Simulation summary

Formula	Symmetry	System	Method	Remark	Highest phonon wavenumber at q = 0 (without LO–TO splitting) [1/cm]
TiSiC$_2$	No. 156	-	PBE	without LO-TO splitting	816
Fe$_2$MnNi$_2$	No. 107	-	PET-OMat-S (machine-learned potential)	without LO-TO splitting	269
In$_3$GaTe$_4$	No. 121	-	PET-MAD-S 1.6 (machine-learned potential)	without LO-TO splitting	207
In$_2$PSb	No. 156	-	MACE-MPA-0 (machine-learned potential)	without LO-TO splitting	283
Tl$_5$InBi$_6$	No. 139	-	PET-OMAD-S (machine-learned potential)	without LO-TO splitting	83
ZrMo2N3	C2/m	-	MACE-MPA-0 (machine-learned potential)	without LO-TO splitting	513
rock-salt ZrN	-	+1.5% uniaxial strain along [001]	PBEsol	without LO-TO splitting	506
SnGeS$_2$Se$_2$	No. 10	-	PBE+D3(BJ)	without LO-TO splitting	324
cubic perovskite PbSnO3	Pm-3m	-	PBE	without LO-TO splitting	636
Sc$_4$AlN$_5$	No. 166	-	MACE-MPA-0 (machine-learned potential)	without LO-TO splitting	670
Co$_2$Al	No. 164	-	SevenNet-l3i5 (machine-learned potential)	without LO-TO splitting	336
HfTe$_2$	No. 164	-4.5% uniaxial strain along [1-100], other dimensions held	r²SCAN+rVV10	without LO-TO splitting	188